## 2×1 reconstruction of Si(100) saturated with one H per dimer atom, compared against amorphous SiO2 carrying 4.1 OH per nm², initial uptake of AsH3 with no inhibitor, gas-phase precursor at a pressure of 10 Pa
transition-state theory on optB88-vdW//r2SCAN+rVV10 (no better than guessing on published processes) results
remark: r2SCAN+rVV10 missed its lab check on sticking probabilities; first steps on ideal surfaces, not a film's selectivity; one patch of a glass that a learned potential made; the limits are for a further step that takes 1 s or no time; the slab has a lower form; this approach missed its lab check on selectivity
log10 relative uptake rate (H-terminated Si vs. SiO2, 400 °C, lower limit): 1.8
log10 relative uptake rate (H-terminated Si vs. SiO2, 500 °C, lower limit): 1.4
log10 relative uptake rate (H-terminated Si vs. SiO2, 600 °C, lower limit): 0.7
upper bound on log₁₀[r_uptake(H-terminated Si)/r_uptake(SiO2)] at T = 400 °C: 3.8
upper bound on log₁₀[r_uptake(H-terminated Si)/r_uptake(SiO2)] at T = 500 °C: 3.1
upper bound on log₁₀[r_uptake(H-terminated Si)/r_uptake(SiO2)] at T = 600 °C: 2.2